First-principles data

When β-Pt2Si (+1.5% uniaxial deformation along [1-100]) is calculated with DFT (PBEsol), the cell parameter a is 6.553 angstrom, the unit-cell edge length c is 3.522 angstrom, the mass density is 16.09 g/cm3, the mean distance to the closest neighbouring atom is 2.416 angstrom, the d_min(Si–first shell) is 2.364 angstrom and the distance from silicon to the furthest atom in its first coordination sphere is 2.535 angstrom. When unstrained Pt2Si (β, Fe2P type, P-62m) is measured, a = 6.436, c = 3.569 Å and the density is 16.271 g/cm³ (X-ray density).
We ran DFT (PBEsol) on an atomically thin sheet of VCrCl6 and found that its cell parameter a is 5.982 angstrom.
We ran r2SCAN meta-GGA on In2Ga3Sb5 (Imm2) (-3.6% uniaxial deformation along [100]) and found that its cell parameter a is 4.296 angstrom, its cell length b is 22.36 angstrom, its unit-cell edge length c is 6.389 angstrom, its mass density is 5.667 g/cm3, its mean distance to the closest neighbouring atom is 2.679 angstrom and its d_min(Ga–first shell) is 2.651 angstrom.
When an atomically thin sheet of TlBr is calculated with DFT (PBE), the cell parameter a is 4.743 angstrom, the mean distance to the closest neighbouring atom is 3.140 angstrom, the thickness between the outermost atoms is 3.328 angstrom, the d_min(Br–first shell) is 3.140 angstrom and the distance from bromine to the furthest atom in its first coordination sphere is 3.359 angstrom.
When PtNi3Si4 (Pm) (-3% uniaxial deformation along [010]) is calculated with DFT (PBE), the cell parameter a is 5.332 angstrom, the cell length b is 3.334 angstrom, the unit-cell edge length c is 5.836 angstrom, the mass density is 7.741 g/cm3, the mean distance to the closest neighbouring atom is 2.322 angstrom and the d_min(Pt–first shell) is 2.389 angstrom.
We ran DFT (PBE) on MnNiAl (P63/mmc) (+2% uniaxial deformation along [1-100]) and found that its cell parameter a is 4.189 angstrom, its unit-cell edge length c is 5.119 angstrom, its mass density is 6.086 g/cm3, its mean distance to the closest neighbouring atom is 2.449 angstrom, its d_min(Ni–first shell) is 2.394 angstrom and its distance from nickel to the furthest atom in its first coordination sphere is 2.771 angstrom.
We ran PBE+U on CsRb2EuBi4 (Cmcm) and found that its cell parameter a is 7.199 angstrom, its cell length b is 18.77 angstrom and its unit-cell edge length c is 10.82 angstrom.
We ran DFT (PBE) on SnSiO4 (C2) (-1% biaxial strain in the (001) plane) and found that its cell parameter a is 5.266 angstrom, its cell length b is 9.335 angstrom, its unit-cell edge length c is 9.034 angstrom, its mass density is 3.153 g/cm3, its mean distance to the closest neighbouring atom is 1.708 angstrom and its d_min(Si–first shell) is 1.622 angstrom.
We ran r2SCAN meta-GGA on HgZn5Se6 (Pm) and found that its cell parameter a is 7.047 angstrom, its cell length b is 4.058 angstrom, its unit-cell edge length c is 9.975 angstrom, its mass density is 5.828 g/cm3, its mean distance to the closest neighbouring atom is 2.466 angstrom and its β (conventional cell) is 90.13 deg.
When Sr3LaTaAl3O12 (Amm2) (-0.8% uniaxial deformation along [100]) is calculated with DFT (PBEsol), the cell parameter a is 3.848 angstrom, the cell length b is 10.85 angstrom, the unit-cell edge length c is 10.89 angstrom, the mass density is 6.247 g/cm3, the mean distance to the closest neighbouring atom is 2.044 angstrom and the d_min(O–first shell) is 1.887 angstrom.
When Fe2STe (P-6m2) is calculated with DFT (PBE), the cell parameter a is 3.788 angstrom, the mass density is 6.745 g/cm3 and the mean distance to the closest neighbouring atom is 2.427 angstrom.
We ran DFT (PBE) on AuSn8Sb (C222) and found that its cell parameter a is 6.644 angstrom, its cell length b is 12.58 angstrom, its unit-cell edge length c is 6.776 angstrom, its mass density is 7.437 g/cm3, its mean distance to the closest neighbouring atom is 2.955 angstrom and its d_min(Sn–first shell) is 2.929 angstrom.